Formula	Case	Theory	Remark	Result
isolated neutral He–Pb atom pair	lowest state found, E(AB) − E(A) − E(B)	scalar-relativistic LDA	not checked against measurements	interaction potential at an internuclear distance of 0.1 Å 9940.1 eV; interaction potential at an internuclear distance of 0.125 Å 6761.9 eV; interaction potential at an internuclear distance of 0.15 Å 4805.7 eV; interaction potential at an internuclear distance of 0.2 Å 2676.6 eV; interaction potential at an internuclear distance of 0.25 Å 1658.8 eV; interaction potential at an internuclear distance of 0.3 Å 1103.0 eV
isolated neutral F–Sr atom pair	lowest state found, E(AB) − E(A) − E(B)	scalar-relativistic LDA	not checked against measurements	interaction potential at an internuclear distance of 1 Å 47.68 eV; interaction potential at an internuclear distance of 1.1 Å 28.16 eV; interaction potential at an internuclear distance of 1.2 Å 16.04 eV; interaction potential at an internuclear distance of 1.3 Å 8.052 eV; interaction potential at an internuclear distance of 1.4 Å 2.624 eV; interaction potential at an internuclear distance of 1.5 Å -1.052 eV